Relaxed structures from a DFT study of interstitial H near the interface of amorphous La2O3 on amorphous SiO2

They can include metastable forms and reference structures, such as a clean host or a free molecule. Learned potentials proposed many of the starting structures, and made any amorphous part.

A periodic cell (HLa36O124Si35, charge +1), relaxed in HSE06:
196
Lattice="11 0 0 0 11 0 0 0 26.0342" pbc="T T T"
Si 1.263 3.863 0.074
La 4.808 10.306 0.067
O 5.597 7.997 0.195
La 1.245 0.82 0.423
O 0.948 8.092 0.373
O 7.285 10.887 0.668
O 9.873 0.402 0.849
La 8.583 2.986 0.804
O 2.648 3.335 0.808
O 0.026 3.29 0.958
La 10.279 6.384 0.956
O 2.94 10.474 1.109
La 2.808 6.886 1.339
O 6.076 3.202 1.577
O 8.67 4.933 2.283
La 7.253 8.659 2.342
O 5.289 10.195 2.396
O 9.575 8.136 2.573
O 0.835 5.824 2.707
O 4.185 5.617 2.833
O 1.201 0.858 2.853
O 8.533 2.012 2.884
La 6.338 1.127 3.197
La 2.749 3.762 3.179
La 6.494 4.896 3.234
La 10.019 0.028 3.291
O 2.693 8.158 3.357
La 3.002 10.54 3.443
O 4.005 1.948 3.792
La 10.116 3.927 3.972
O 6.542 7.263 4.034
O 7.871 10.192 4.006
La 0.331 7.566 4.211
O 1.233 3.492 4.87
La 4.154 7.09 4.883
O 0.455 9.843 4.932
O 6.709 3.398 4.969
O 10.032 1.685 5.057
O 3.795 4.858 5.526
O 10.248 5.642 5.549
O 5.922 0.734 5.56
La 1.108 1.336 5.912
La 4.697 2.683 5.926
La 7.533 8.778 5.943
O 1.97 7.317 6.061
La 8.068 1.554 6.161
O 2.97 10.845 6.229
La 1.648 5.073 6.73
O 5.399 8.34 6.676
H 6.045 5.193 7.187
La 1.473 9.298 7.169
O 7.659 10.625 7.436
O 9.13 8.123 7.54
O 1.82 2.804 7.649
O 8.847 3.224 7.65
La 9.07 5.771 7.718
La 5.026 10.497 7.669
O 10.974 0.366 7.908
O 6.446 5.35 8.048
O 5.256 2.111 8.199
O 0.086 5.261 8.546
O 3.144 9.2 8.681
O 3.011 5.414 8.868
La 10.779 2.687 9.04
La 9.319 10.082 9.024
La 4.761 7.151 9.114
La 7.188 3.15 9.275
La 3.357 3.003 9.384
O 5.753 9.223 9.615
O 8.989 1.542 10.033
O 8.493 4.876 10.08
La 1.313 5.998 10.438
O 0.343 8.914 10.483
O 1.252 3.663 10.638
O 2.628 1.225 10.761
La 2.575 9.822 10.875
O 3.24 7.388 11.119
O 6.079 6.723 11.19
O 8.585 9.954 11.333
O 6.575 2.489 11.527
O 4.196 3.847 11.531
La 6.45 8.999 11.71
La 8.04 5.497 12.143
La 8.606 1.263 12.214
Si 5.433 3.225 12.401
O 4.764 10.545 12.383
La 2.065 2.62 12.506
O 10.677 6.362 12.578
La 10.3 8.867 12.584
La 4.327 6.199 12.794
O 0.104 1.535 13.013
O 1.93 5.112 13.081
O 1.536 9.745 13.104
O 8.871 3.47 13.206
O 6.032 4.5 13.175
O 4.659 2.1 13.337
O 8.204 7.734 13.346
Si 4.728 0.487 13.665
Si 0.585 5.707 13.76
O 5.716 7.77 13.925
O 9.552 10.783 13.957
Si 10.647 0.862 14.431
O 3.322 0.279 14.453
Si 2.058 10.251 14.534
O 6.082 0.294 14.568
O 10.763 4.596 14.628
Si 7.169 7.817 14.612
Si 9.482 3.58 14.689
O 0.998 6.901 14.836
O 0.882 0.149 15.236
O 9.977 2.127 15.247
O 3.535 6.383 15.409
O 2.545 8.947 15.375
O 7.389 9.191 15.451
O 8.309 4.146 15.674
O 7.491 6.62 15.663
Si 2.246 7.405 15.725
Si 6.689 10.562 15.897
O 5.676 4.834 16.177
Si 7.279 5.189 16.36
O 7.772 0.499 16.649
Si 4.248 5.449 16.597
O 5.452 10.291 16.901
O 3.143 4.316 16.952
O 2.073 7.345 17.334
O 0.956 2.928 17.724
O 4.466 6.442 17.853
Si 8.259 1.208 18.011
O 7.627 5.212 17.956
O 9.867 1.383 18.091
O 7.551 2.65 18.187
Si 2.373 3.561 18.163
Si 3.311 7.455 18.394
Si 5.151 9.916 18.438
O 3.881 8.941 18.493
O 3.367 2.385 18.632
Si 10.739 2.582 18.745
O 9.759 3.865 18.922
Si 8.141 3.99 18.89
O 6.473 9.197 19.081
O 4.784 0.254 19.268
O 7.828 0.378 19.316
O 1.963 4.572 19.368
Si 3.714 1.327 19.796
O 2.845 6.97 19.836
Si 7.543 9.977 20.022
O 0.336 2.175 20.204
O 2.385 0.549 20.29
O 8.967 9.261 20.311
O 7.618 4.095 20.417
Si 2.481 5.563 20.527
O 4.338 2.195 21.018
Si 1.055 1.022 21.094
O 3.798 4.851 21.122
O 10.996 10.82 21.227
O 0.221 8.216 21.256
Si 10.181 9.443 21.387
O 6.752 10.246 21.401
O 1.437 5.953 21.712
Si 4.352 3.555 21.884
Si 7.424 3.825 21.989
O 2.752 8.153 22.227
Si 1.256 7.484 22.259
O 5.846 3.878 22.363
O 1.578 1.575 22.527
O 7.956 2.36 22.489
O 8.153 4.977 22.839
O 9.492 9.427 22.842
Si 6.211 10.146 22.881
O 4.66 9.734 23.075
O 3.465 3.34 23.23
Si 3.795 8.397 23.409
O 6.29 0.584 23.617
O 4.846 7.218 23.71
O 7.067 9.066 23.722
Si 2.394 2.208 23.779
O 0.78 7.694 23.788
Si 7.486 1.669 23.887
Si 8.633 8.723 23.985
O 8.854 7.146 24.076
Si 8.22 5.663 24.298
O 8.698 0.858 24.618
O 1.261 2.973 24.692
O 3.273 1.331 24.805
O 2.997 8.65 24.821
O 0.864 10.242 24.804
O 6.94 2.744 24.927
O 6.724 5.863 24.925
Si 1.289 8.74 24.979
Si 5.4 6.766 25.19
O 9.099 4.929 25.393
O 8.985 9.31 25.453
La 4.834 3.474 25.726
O 4.346 5.726 25.82
Si 8.706 10.853 25.936
O 1.279 5.44 25.965

A periodic cell (HLa36O124Si35, net moment 1 μB), relaxed in HSE06:
196
Lattice="11 0 0 0 11 0 0 0 26.0342" pbc="T T T"
Si 1.359 3.863 0.066
La 4.906 10.399 0.091
O 5.66 8.078 0.236
O 0.988 8.145 0.337
La 1.341 0.845 0.481
O 7.408 10.803 0.598
O 9.985 0.378 0.815
La 8.711 2.993 0.756
O 2.718 3.31 0.836
O 0.109 3.257 0.895
La 10.352 6.422 0.926
O 3.027 10.473 1.129
La 2.845 6.975 1.395
O 6.134 3.233 1.538
O 8.786 4.926 2.228
O 5.39 10.499 2.429
La 7.266 8.901 2.474
O 0.952 6.082 2.6
O 9.547 8.206 2.551
O 8.644 1.992 2.797
La 6.494 5.191 2.922
O 4.136 5.642 2.896
O 1.311 0.868 2.959
La 2.705 3.773 3.309
La 10.069 10.979 3.272
La 6.425 1.426 3.361
O 2.849 8.265 3.388
La 3.163 10.581 3.484
O 6.415 7.427 3.997
O 4.087 2.144 4.053
La 9.667 3.807 4.2
La 0.194 7.517 4.221
O 7.948 10.239 4.26
O 6.943 3.747 4.567
O 0.979 3.56 4.832
La 4.068 7.065 4.945
O 0.348 9.768 4.909
O 10.047 1.571 5.039
O 3.553 4.819 5.526
O 10.127 5.695 5.63
O 6.195 1.125 5.737
La 1.183 1.405 5.795
O 1.845 7.295 6.03
La 5.17 3.181 6.058
La 7.405 8.498 6.117
O 2.914 10.75 6.169
La 8.372 0.983 6.436
La 1.45 5.069 6.697
O 5.228 8.348 6.78
La 1.305 9.296 7.078
H 6.215 5.52 7.394
O 8.748 3.06 7.6
O 1.632 2.773 7.654
La 8.934 5.662 7.737
O 9.155 8.01 7.714
O 7.425 10.289 7.7
La 4.882 10.555 7.688
O 10.674 0.305 7.783
O 5.992 4.754 7.974
O 5.064 1.996 8.283
O 10.951 5.167 8.579
O 2.888 9.119 8.666
O 2.843 5.469 8.87
La 10.682 2.64 9.042
La 4.511 7.186 9.098
La 9.341 9.866 9.174
La 7.082 2.95 9.266
La 3.255 3.059 9.315
O 5.208 9.349 9.85
O 8.924 1.441 10.074
O 8.339 4.748 10.052
La 1.152 6.012 10.424
O 0.168 8.828 10.557
O 2.545 1.211 10.697
O 1.155 3.661 10.652
La 2.666 9.828 10.865
O 3.108 7.342 11.148
O 5.98 6.737 11.153
O 8.481 9.883 11.421
O 4.137 3.801 11.505
O 6.505 2.409 11.569
La 6.328 8.979 11.74
La 7.938 5.448 12.091
La 8.545 1.218 12.245
Si 5.359 3.187 12.395
La 1.996 2.589 12.454
O 4.681 10.537 12.488
O 10.641 6.321 12.603
La 10.262 8.824 12.66
La 4.24 6.157 12.763
O 0.037 1.523 13.035
O 5.966 4.476 13.147
O 1.898 5.066 13.125
O 1.532 9.794 13.103
O 8.823 3.463 13.205
O 4.572 2.107 13.373
O 8.159 7.642 13.358
Si 4.672 0.507 13.745
Si 0.55 5.669 13.781
O 5.662 7.724 13.922
O 9.505 10.763 14.001
Si 10.596 0.852 14.454
O 3.292 0.288 14.573
O 6.058 0.351 14.611
Si 7.118 7.779 14.604
Si 2.023 10.264 14.553
Si 9.434 3.571 14.686
O 10.725 4.572 14.659
O 0.96 6.878 14.854
O 0.832 0.142 15.26
O 9.912 2.118 15.264
O 3.505 6.382 15.403
O 2.488 8.939 15.38
O 7.351 9.191 15.383
O 8.265 4.154 15.667
O 7.428 6.64 15.724
Si 2.213 7.396 15.727
Si 6.689 10.556 15.89
O 5.648 4.813 16.174
Si 7.244 5.185 16.372
Si 4.229 5.452 16.582
O 7.796 0.455 16.656
O 5.466 10.262 16.904
O 3.123 4.328 16.951
O 2.068 7.346 17.343
O 0.978 2.909 17.73
O 4.468 6.449 17.832
Si 8.287 1.181 18.008
O 7.607 5.186 17.965
O 9.894 1.363 18.1
O 7.574 2.622 18.178
Si 2.391 3.552 18.167
Si 3.316 7.453 18.39
Si 5.18 9.896 18.442
O 3.898 8.934 18.509
O 3.414 2.387 18.605
Si 10.76 2.571 18.748
O 9.773 3.853 18.901
Si 8.153 3.966 18.882
O 6.506 9.173 19.073
O 4.829 0.245 19.261
O 7.857 0.355 19.314
O 1.986 4.546 19.388
Si 3.764 1.331 19.772
O 2.859 6.953 19.828
Si 7.599 9.94 20.001
O 0.364 2.187 20.21
O 9.041 9.232 20.236
O 2.427 0.565 20.256
O 7.648 4.071 20.411
Si 2.513 5.551 20.536
O 4.396 2.2 20.985
Si 1.103 1.026 21.078
O 3.844 4.85 21.112
O 0.317 8.223 21.211
O 0.051 10.817 21.161
Si 10.253 9.431 21.319
O 6.841 10.191 21.396
O 1.482 5.952 21.727
Si 4.401 3.549 21.869
Si 7.465 3.814 21.989
Si 1.332 7.5 22.249
O 2.85 8.116 22.228
O 5.888 3.872 22.356
O 1.64 1.549 22.515
O 8.008 2.355 22.479
O 8.176 4.981 22.826
O 9.547 9.438 22.759
Si 6.303 10.104 22.881
O 4.752 9.698 23.056
O 3.517 3.318 23.205
Si 3.87 8.385 23.432
O 6.381 0.548 23.602
O 7.164 9.026 23.715
Si 2.464 2.177 23.772
O 4.896 7.199 23.781
O 0.836 7.772 23.758
Si 7.557 1.653 23.883
Si 8.745 8.709 23.928
O 8.992 7.136 23.973
Si 8.314 5.688 24.272
O 8.793 0.864 24.593
O 1.361 2.965 24.681
O 3.366 1.313 24.792
O 3.057 8.69 24.813
O 0.965 10.32 24.788
O 6.988 2.723 24.913
O 6.864 5.974 24.966
Si 1.355 8.808 24.962
O 9.205 4.933 25.337
Si 5.504 6.816 25.264
O 9.159 9.301 25.368
La 4.872 3.474 25.741
O 1.374 5.437 25.944
Si 8.834 10.822 25.889
O 4.522 5.745 25.955

A periodic cell (HLa36O124Si35, charge -1), relaxed in HSE06:
196
Lattice="11 0 0 0 11 0 0 0 26.0342" pbc="T T T"
Si 1.337 3.864 0.073
La 4.904 10.395 0.112
O 5.665 8.06 0.244
O 0.981 8.15 0.323
La 1.312 0.848 0.465
O 7.396 10.768 0.58
O 9.959 0.369 0.835
La 8.689 2.981 0.791
O 0.084 3.219 0.862
O 2.695 3.338 0.859
La 10.311 6.449 0.946
O 3.014 10.483 1.081
La 2.799 6.924 1.39
O 6.129 3.253 1.554
O 8.791 4.937 2.202
La 7.256 8.957 2.511
O 5.384 10.53 2.451
O 0.885 6.075 2.604
O 9.509 8.247 2.551
O 8.614 2.012 2.845
O 1.261 0.892 2.885
La 6.495 5.269 2.851
O 4.124 5.649 2.905
La 10.072 0.019 3.313
O 2.771 8.245 3.329
La 2.745 3.747 3.381
La 6.363 1.479 3.47
La 3.092 10.583 3.467
O 4.102 2.136 4.032
O 6.407 7.443 4.035
La 9.675 3.857 4.214
La 0.217 7.56 4.247
O 7.903 10.24 4.35
O 7.021 4.004 4.582
O 1.029 3.55 4.933
La 4.011 7.117 4.926
O 0.42 9.808 4.884
O 10.09 1.609 5.067
O 3.612 4.869 5.58
O 10.025 5.741 5.601
O 6.3 1.379 5.803
La 1.157 1.41 5.916
O 3.119 10.556 5.895
O 1.828 7.287 6.004
La 7.335 8.548 6.116
La 5.387 3.509 6.226
La 8.456 1.002 6.538
La 1.496 5.065 6.789
O 5.198 8.163 6.832
La 1.511 9.392 7.103
O 8.699 3.093 7.586
La 4.869 10.675 7.617
O 10.607 10.971 7.594
La 8.816 5.601 7.702
O 7.36 10.299 7.665
O 1.363 2.745 7.774
O 8.782 7.886 7.786
O 6.335 4.968 7.979
O 5.036 2.099 8.273
O 10.93 5.273 8.588
O 2.774 10.744 8.621
O 2.975 5.192 8.833
H 2.391 7.914 8.812
La 4.717 6.787 8.999
La 9.344 9.764 9.127
La 6.99 3.026 9.266
La 10.508 2.954 9.299
La 3.071 2.675 9.406
O 4.989 9.154 9.75
O 8.876 1.364 9.995
O 8.606 4.525 10.133
La 1.302 6.122 10.342
O 0.112 8.692 10.486
La 2.798 9.82 10.714
O 1.165 3.679 10.768
O 2.616 1.181 11.119
O 6.164 6.573 11.062
O 3.261 7.19 11.176
O 8.439 9.803 11.366
O 6.494 2.344 11.533
O 4.15 3.751 11.507
La 6.31 8.839 11.59
La 8.031 5.378 12.101
La 8.494 1.114 12.163
Si 5.374 3.134 12.38
O 4.856 10.518 12.402
La 1.981 2.624 12.643
O 10.739 6.301 12.605
La 10.291 8.767 12.595
La 4.28 6.057 12.785
O 10.966 1.475 12.949
O 1.567 9.663 13.025
O 6.027 4.409 13.126
O 8.805 3.364 13.203
O 1.996 5.065 13.263
O 8.222 7.585 13.343
O 4.63 2.07 13.405
Si 4.739 0.455 13.678
Si 0.597 5.644 13.81
O 5.716 7.695 13.847
O 9.495 10.69 13.971
Si 10.585 0.793 14.374
Si 2.05 10.19 14.449
O 3.346 0.176 14.463
O 6.092 0.303 14.605
O 10.74 4.495 14.602
Si 7.158 7.743 14.558
Si 9.448 3.492 14.662
O 0.942 6.815 14.943
O 0.877 0.12 15.13
O 9.95 2.051 15.248
O 3.538 6.38 15.427
O 2.478 8.904 15.364
O 7.372 9.131 15.387
O 8.3 4.102 15.662
O 7.44 6.588 15.678
Si 2.223 7.37 15.743
Si 6.72 10.509 15.872
O 5.666 4.779 16.174
Si 7.271 5.142 16.345
Si 4.256 5.434 16.589
O 7.827 0.405 16.652
O 5.5 10.23 16.901
O 3.146 4.309 16.952
O 2.101 7.337 17.363
O 1.006 2.88 17.723
O 7.634 5.155 17.944
O 4.499 6.416 17.851
Si 8.312 1.149 17.992
O 9.921 1.331 18.094
O 7.602 2.593 18.16
Si 2.41 3.538 18.167
Si 3.351 7.433 18.4
Si 5.211 9.878 18.438
O 3.935 8.912 18.52
O 3.434 2.382 18.623
Si 10.784 2.542 18.736
O 9.799 3.826 18.883
Si 8.178 3.938 18.864
O 6.534 9.157 19.079
O 4.85 0.231 19.251
O 7.88 0.343 19.311
O 1.985 4.542 19.375
Si 3.788 1.311 19.777
O 2.89 6.938 19.838
Si 7.624 9.93 20.003
O 0.387 2.165 20.201
O 9.067 9.222 20.231
O 2.45 0.545 20.261
O 7.684 4.043 20.399
Si 2.526 5.533 20.529
O 4.423 2.169 20.994
Si 1.126 1.012 21.081
O 3.854 4.816 21.086
O 0.335 8.206 21.202
O 0.074 10.802 21.169
Si 10.274 9.416 21.32
O 6.869 10.185 21.396
O 1.497 5.936 21.722
Si 4.421 3.531 21.862
Si 7.487 3.803 21.981
Si 1.347 7.485 22.246
O 2.862 8.103 22.219
O 5.908 3.871 22.328
O 1.659 1.553 22.511
O 8.02 2.347 22.49
O 8.189 4.976 22.815
O 9.559 9.419 22.753
Si 6.316 10.095 22.878
O 4.764 9.685 23.029
O 3.534 3.32 23.195
Si 3.877 8.382 23.427
O 6.385 0.54 23.591
O 0.846 7.758 23.748
O 7.176 9.017 23.71
Si 2.478 2.188 23.772
O 4.896 7.194 23.784
Si 7.556 1.645 23.893
Si 8.755 8.696 23.927
O 8.999 7.123 23.968
Si 8.318 5.675 24.271
O 8.79 0.85 24.597
O 1.378 2.983 24.671
O 3.378 1.327 24.79
O 3.057 8.696 24.797
O 0.951 10.314 24.754
O 6.973 2.707 24.921
O 6.865 5.972 24.952
Si 1.354 8.809 24.951
O 9.197 4.918 25.339
Si 5.504 6.805 25.267
O 9.174 9.29 25.361
La 4.852 3.449 25.779
O 1.327 5.437 25.945
Si 8.828 10.804 25.893
O 4.525 5.728 25.952

A periodic cell (HLa36O124Si35, charge +2, net moment 1 μB), relaxed in HSE06:
196
Lattice="11 0 0 0 11 0 0 0 26.0342" pbc="T T T"
La 4.914 10.45 0.01
Si 1.429 3.809 0.061
O 4.629 5.757 0.082
O 0.943 8.079 0.325
O 5.724 8.111 0.278
La 1.351 0.79 0.467
O 7.413 10.82 0.548
La 8.707 2.922 0.746
O 9.966 0.429 0.826
O 2.76 3.234 0.847
La 10.475 6.188 0.775
O 0.122 3.382 0.916
O 3.057 10.414 1.109
La 2.864 7.05 1.363
O 6.125 3.271 1.535
O 8.833 4.97 2.153
La 7.245 9.049 2.433
O 5.429 10.612 2.446
O 0.99 6.087 2.55
La 6.519 5.312 2.708
O 8.612 2.036 2.848
O 1.3 0.838 2.938
O 4.15 5.724 2.936
O 9.523 8.563 2.873
La 10.06 0.013 3.3
La 2.766 3.813 3.294
La 6.361 1.58 3.438
O 2.785 8.293 3.388
La 3.203 10.624 3.436
O 6.44 7.531 3.966
O 4.019 2.115 4.055
La 9.689 3.898 4.155
La 0.282 7.594 4.153
O 7.896 10.381 4.429
O 6.92 4.002 4.481
O 1.017 3.64 4.805
La 4.079 7.063 4.867
O 0.425 9.85 5.034
O 10.119 1.656 5.064
O 3.574 4.897 5.562
O 10.055 5.787 5.586
La 1.279 1.479 5.695
O 6.239 1.391 5.882
La 7.717 8.54 5.923
O 1.876 7.352 6.058
O 3.118 10.704 6.146
La 5.367 3.548 6.18
La 8.449 1.03 6.442
La 1.441 5.104 6.704
O 5.681 7.447 6.898
La 1.441 9.371 7.047
H 5.981 6.518 7.093
O 7.352 10.223 7.512
O 1.617 2.763 7.615
O 8.774 3.11 7.605
La 5.033 10.858 7.589
O 9.153 8.019 7.673
O 10.69 0.276 7.81
La 8.883 5.659 7.758
O 6.329 4.959 7.876
O 5.064 2.06 8.339
O 10.926 5.15 8.568
O 3.223 9.113 8.633
O 2.852 5.383 8.881
La 10.663 2.613 9.017
La 4.553 6.966 9.196
La 9.379 9.86 9.161
La 7.078 3.118 9.275
La 3.181 2.983 9.352
O 5.029 9.387 9.775
O 8.877 1.419 10.016
O 8.409 4.813 10.132
La 1.119 5.921 10.467
O 0.205 8.927 10.511
O 2.508 1.154 10.735
O 1.127 3.61 10.666
La 2.626 9.815 10.916
O 5.963 6.749 11.15
O 3.078 7.271 11.15
O 8.425 9.839 11.365
O 6.491 2.445 11.546
O 4.099 3.801 11.503
La 6.312 8.939 11.774
La 8.515 1.221 12.199
La 7.957 5.438 12.181
Si 5.332 3.187 12.385
La 1.968 2.563 12.511
O 4.676 10.505 12.471
O 10.607 6.327 12.622
La 10.232 8.83 12.649
La 4.187 6.134 12.839
O 0.014 1.488 13.018
O 5.921 4.479 13.148
O 1.851 5.051 13.116
O 1.512 9.734 13.098
O 8.806 3.424 13.203
O 4.558 2.079 13.343
O 8.114 7.691 13.339
Si 4.654 0.482 13.734
Si 0.515 5.66 13.803
O 5.642 7.745 13.899
O 9.463 10.738 13.953
Si 10.558 0.816 14.437
O 3.248 0.273 14.522
O 6.028 0.316 14.607
Si 7.091 7.784 14.615
Si 1.996 10.225 14.551
Si 9.407 3.53 14.694
O 10.688 4.546 14.652
O 0.939 6.854 14.873
O 0.788 0.091 15.235
O 9.89 2.077 15.255
O 3.481 6.356 15.414
O 2.478 8.912 15.378
O 7.32 9.173 15.417
O 8.228 4.113 15.652
O 7.409 6.592 15.665
Si 2.192 7.374 15.752
Si 6.65 10.545 15.914
O 5.621 4.793 16.168
Si 7.217 5.153 16.364
Si 4.202 5.417 16.602
O 7.755 0.44 16.681
O 3.096 4.29 16.949
O 5.412 10.251 16.903
O 2.051 7.328 17.361
O 0.951 2.88 17.74
O 4.443 6.413 17.846
O 7.595 5.165 17.948
Si 8.255 1.158 18.04
O 9.863 1.343 18.11
O 7.541 2.599 18.203
Si 2.37 3.512 18.173
Si 3.3 7.426 18.413
Si 5.163 9.87 18.449
O 3.887 8.902 18.529
O 3.397 2.351 18.608
Si 10.733 2.546 18.763
O 9.745 3.828 18.921
Si 8.127 3.95 18.887
O 6.509 9.146 19.035
O 4.822 0.213 19.28
O 7.843 0.325 19.349
O 1.977 4.511 19.393
Si 3.747 1.295 19.777
O 2.844 6.921 19.848
Si 7.595 9.885 19.994
O 0.348 2.159 20.221
O 9.043 9.187 20.234
O 2.409 0.527 20.256
O 7.599 4.081 20.408
Si 2.499 5.511 20.542
O 4.37 2.162 21
Si 1.086 0.99 21.076
O 3.826 4.814 21.132
O 0.358 8.207 21.198
O 0.025 10.791 21.175
Si 10.26 9.386 21.308
O 6.815 10.066 21.393
O 1.472 5.913 21.738
Si 4.38 3.511 21.878
Si 7.434 3.827 21.984
Si 1.351 7.465 22.241
O 2.886 8.051 22.268
O 5.863 3.835 22.389
O 1.637 1.496 22.52
O 8.014 2.386 22.49
O 8.11 5.035 22.802
O 9.568 9.348 22.76
Si 6.335 10.02 22.895
O 3.506 3.274 23.231
O 4.785 9.633 23.168
Si 3.886 8.311 23.486
O 6.44 0.484 23.577
O 0.834 7.734 23.749
O 7.201 8.947 23.737
Si 2.474 2.103 23.767
Si 7.572 1.632 23.863
O 4.91 7.13 23.869
Si 8.786 8.661 23.96
O 9.053 7.09 24.113
Si 8.324 5.644 24.276
O 8.835 0.883 24.576
O 1.373 2.858 24.722
O 3.39 1.237 24.781
O 0.971 10.274 24.809
O 6.962 2.65 24.931
O 3.046 8.613 24.858
Si 1.34 8.753 24.956
O 6.913 5.945 25.052
O 9.222 4.782 25.256
Si 5.568 6.818 25.342
O 9.198 9.316 25.377
La 4.89 3.49 25.685
O 1.52 5.38 25.872
Si 8.854 10.835 25.862

A periodic cell (HLa36O124Si35, net moment 1 μB), relaxed in HSE06:
196
Lattice="11 0 0 0 11 0 0 0 26.0342" pbc="T T T"
La 4.895 10.456 0.048
Si 1.412 3.887 0.08
O 5.745 8.027 0.318
O 1.022 8.113 0.39
La 1.412 0.769 0.479
La 8.732 3.12 0.708
O 7.488 10.893 0.747
O 10.036 0.482 0.797
O 2.725 3.263 0.837
La 10.536 6.299 0.866
O 0.125 3.524 1.007
O 3.039 10.291 1.109
La 3.008 7.097 1.4
O 6.385 3.493 1.557
O 8.852 5.138 2.173
La 7.283 8.91 2.382
O 5.426 10.334 2.462
O 1.09 5.979 2.647
O 8.724 2.167 2.769
O 9.63 8.584 2.848
O 1.253 0.672 2.862
O 4.275 5.738 2.916
La 6.434 1.434 2.96
La 6.689 5.247 3.078
La 2.779 3.905 3.214
La 10.053 0.027 3.276
O 2.787 8.265 3.494
La 3.226 10.652 3.468
O 4.197 2.111 3.627
La 10.107 3.88 3.992
O 6.52 7.473 4.023
La 0.434 7.633 4.201
O 7.804 10.473 4.333
O 1.291 3.357 4.89
O 10.105 1.653 5.03
La 4.104 7.055 5.006
O 7.929 4.668 5.077
O 6.592 2.355 5.192
H 7.422 3.856 5.304
O 0.456 9.812 5.312
O 3.696 4.794 5.519
O 10.525 5.723 5.5
O 3.484 0.413 5.898
La 4.498 2.587 5.928
La 7.442 8.723 5.953
La 1.076 1.132 6.095
O 1.942 7.289 6.211
La 8.302 1.257 6.289
La 1.555 4.968 6.723
O 5.277 8.242 6.803
La 8.92 5.641 7.34
O 9.185 8.123 7.424
La 0.733 8.851 7.423
O 7.255 10.475 7.477
O 8.732 3.211 7.608
O 10.419 0.39 7.759
O 1.541 2.708 7.794
La 4.688 10.369 7.781
O 5.025 1.949 8.199
O 6.553 5.324 8.279
O 10.917 5.304 8.492
O 2.464 9.863 8.46
O 2.966 5.267 8.885
La 4.854 6.727 9.021
La 6.957 3.226 9.137
La 9.06 10.102 9.095
La 10.47 2.815 9.175
La 3.157 2.827 9.427
O 4.967 9.1 9.78
O 8.763 1.359 9.99
O 8.669 4.356 10.317
O 0.065 8.866 10.311
La 1.186 5.904 10.433
O 1.124 3.613 10.706
La 2.576 9.751 10.776
O 2.555 1.141 10.924
O 6.012 6.584 11.145
O 3.03 7.255 11.148
O 8.296 9.859 11.326
O 6.361 2.472 11.439
O 4.003 3.818 11.565
La 6.218 8.856 11.702
La 8.352 1.24 12.149
La 7.955 5.347 12.114
Si 5.27 3.187 12.379
O 4.713 10.496 12.434
La 10.145 8.826 12.481
La 1.924 2.555 12.584
O 10.619 6.348 12.594
La 4.157 6.105 12.787
O 10.905 1.505 12.951
O 1.404 9.685 13.002
O 5.894 4.444 13.163
O 1.831 5.043 13.172
O 8.655 3.356 13.268
O 8.111 7.658 13.322
O 4.543 2.063 13.355
Si 4.608 0.458 13.693
Si 0.474 5.66 13.795
O 5.62 7.692 13.893
O 9.364 10.736 13.88
O 3.158 0.242 14.408
Si 10.468 0.802 14.354
Si 1.905 10.192 14.436
O 10.603 4.531 14.592
Si 7.079 7.759 14.578
O 5.926 0.295 14.654
Si 9.341 3.498 14.706
O 0.871 6.807 14.927
O 0.712 0.068 15.134
O 9.866 2.052 15.25
O 2.406 8.901 15.295
O 3.444 6.372 15.415
O 7.276 9.153 15.399
O 8.212 4.091 15.723
O 7.407 6.589 15.665
Si 2.143 7.377 15.731
Si 6.61 10.518 15.91
O 5.591 4.816 16.181
Si 7.193 5.162 16.371
O 7.721 0.441 16.647
Si 4.176 5.454 16.598
O 3.077 4.327 16.976
O 5.424 10.213 16.965
O 2.026 7.389 17.348
O 0.936 2.908 17.725
O 4.414 6.459 17.841
Si 8.233 1.162 17.997
O 7.541 5.176 17.968
O 9.84 1.363 18.065
O 7.512 2.596 18.201
Si 2.35 3.534 18.184
Si 3.262 7.458 18.412
Si 5.142 9.878 18.509
O 3.374 2.365 18.609
O 3.851 8.93 18.585
Si 10.703 2.565 18.726
O 9.715 3.846 18.879
Si 8.094 3.953 18.88
O 6.459 9.149 19.155
O 4.797 0.242 19.309
O 7.849 0.31 19.299
O 1.95 4.507 19.422
Si 3.727 1.333 19.8
O 2.783 6.93 19.832
Si 7.577 9.928 20.045
O 0.3 2.18 20.187
O 2.387 0.578 20.288
O 9.007 9.207 20.312
O 7.599 4.074 20.412
Si 2.466 5.531 20.558
O 4.351 2.216 21.005
Si 1.047 1.045 21.08
O 3.805 4.859 21.148
O 0.013 10.823 21.164
O 0.308 8.236 21.288
Si 10.233 9.437 21.377
O 6.833 10.242 21.437
O 1.429 5.928 21.745
Si 4.362 3.556 21.906
Si 7.433 3.828 21.993
Si 1.321 7.468 22.296
O 2.861 8.038 22.278
O 5.858 3.871 22.377
O 1.547 1.61 22.512
O 7.991 2.368 22.475
O 8.154 5.01 22.805
O 9.549 9.501 22.827
Si 6.271 10.148 22.912
O 4.732 9.688 23.075
O 3.474 3.317 23.241
Si 3.895 8.341 23.466
O 6.323 0.605 23.621
Si 2.4 2.182 23.778
O 4.971 7.208 23.835
O 0.829 7.707 23.813
O 7.151 9.117 23.783
Si 7.542 1.675 23.883
O 8.956 7.196 23.948
Si 8.726 8.771 23.981
Si 8.339 5.722 24.244
O 8.752 0.85 24.593
O 3.271 1.246 24.745
O 1.302 2.951 24.732
O 3.061 8.62 24.839
O 0.953 10.253 24.805
O 7.038 2.78 24.906
O 6.922 5.949 25.009
Si 1.371 8.753 24.994
O 9.319 4.978 25.244
Si 5.559 6.782 25.322
O 9.127 9.331 25.445
La 4.927 3.391 25.811
O 1.531 5.456 25.904
Si 8.862 10.881 25.934
O 4.547 5.729 25.989
